Simulation summary

We ran PET-MAD-S 1.6 (machine-learned potential) on KAgB$_{2}$H$_{8}$ (P3m1, #156) and found that its E$_{f}$ is -0.07 eV atom⁻¹.
When ordered Ta$_{0.5}$Nb$_{0.5}$N (Pmmn, #59) is calculated with optB88-vdW (remark: doubtful: it includes the strain energy of another functional's geometry), the E$_{f}$ is -1.17 eV atom⁻¹.
When ordered GaP$_{0.625}$As$_{0.375}$ (Pm, #6) is calculated with DFT (LDA), the E$_{f}$ is -0.37 eV atom⁻¹.
We ran revTPSS on ZrTi5C2N2 (C2) (remark: doubtful: it includes the strain energy of another functional's geometry) and found that its E$_{f}$ is -1.14 eV atom⁻¹.
When Na$_{2}$S (Pnma, #62) is calculated with DFT-r2SCAN, the E$_{f}$ is -1.25 eV atom⁻¹. Experimentally, Na2S (cubic, Fm-3m) has a formation enthalpy of -372 kJ/mol (298 K).
We ran PET-OMat-S (machine-learned potential) on TiNbAl$_{2}$ (Pmmm, #47) and found that its E$_{f}$ is -0.37 eV atom⁻¹.
We ran DFT-PBEsol on L12 TiAl$_{3}$ (Pm-3m, #221) and found that its E$_{f}$ is -0.38 eV atom⁻¹. Experimentally, TiAl3 (I4/mmm) has a formation enthalpy of -0.369 eV/atom.
When Pb$_{2}$InTaO$_{6}$ (Pmm2, #25) is calculated with DFT-PBE (remark: doubtful: it includes the strain energy of another functional's geometry), the E$_{f}$ is -1.84 eV atom⁻¹.